Simulation summary

Q: What does HSE06 ΔSCF on r²SCAN geometries give for a beryllium dopant on a carbon site in 4H-carborundum (P6_3mc, No. 186) (4H polytype, charge +2, on the C site with 4 Si at 1.89 Å, atom: Be with 3 C at 1.83 to 1.84 Å and 6 Si at 2.20 to 2.44 Å, part of the defect) (remark: such values missed their lab check, which had only other elements)?
A: The Be 1s core-level binding energy shift relative to substitutional Be on the Si site in charge state -2 is 3.74 eV.

Task: estimate the PBEsol ΔSCF on r²SCAN geometries result for a scandium dopant on a gallium site adjacent to an interstitial beryllium atom in gallium mononitride (GaN) (charge +2, atom: Be with 3 N at 1.63 to 1.68 Å and 5 Ga at 2.24 to 2.57 Å, part of the defect) (remark: such values missed their lab check, which had only other elements).
Answer: Be 1s core-level binding energy shift relative to substitutional Be on the Ga site in charge state -1 2.41 eV